Simulation summary

| formula | case | functional | remark | result |
|---|---|---|---|---|
| Cu(111) (bare) versus SiOCH, represented by methylated amorphous SiO2 with 2.8 Si–CH3 and 1.4 OH per nm² | initial uptake of RuO4 after the inhibitor CF3COOH (100 Pa; a layer with a one-molecule gap in each cell wherever it stays), precursor gas at 10 Pa | transition-state theory on rev-vdW-DF2//r²SCAN+rVV10 (no better than guessing on published processes) | this method missed its lab check on sticking probabilities; first steps on ideal surfaces, not a film's selectivity; one patch of a glass that a learned potential made; the slab may have a lower form; this approach missed its lab check on selectivity; uptake on Cu(111) is rough; uptake on SiOCH may be too low | log10 of the uptake rate ratio of Cu(111) to SiOCH at 150 °C 13.8; log10 of the uptake rate ratio of Cu(111) to SiOCH at 250 °C 11.9; log10 of the uptake rate ratio of Cu(111) to SiOCH at 350 °C 10.6 |
| gaseous Mo(C11H11)(allyl)(CO)2 (C11H11 has SMILES Cc1ccc(C)[c-]2cccc12) | from the crystal with space group P21/c, 4 formula units per primitive cell | rev-vdW-DF2 | - | permanent electric dipole moment (μ) 5.08 D; ⟨Mo–C⟩ 2.267 Å |